Calculated properties

indium(III) phosphide, (001)-plane biaxial strain: +2%, cell clamped out of plane; DFT-PBEsol (remark: doubtful: the gap is so narrow that the bands may be crossed or inverted); calculated electronic band gap: 0.10 eV; vs measured: unstrained InP (sphalerite, F-43m): band gap = 1.35 eV (at Γ)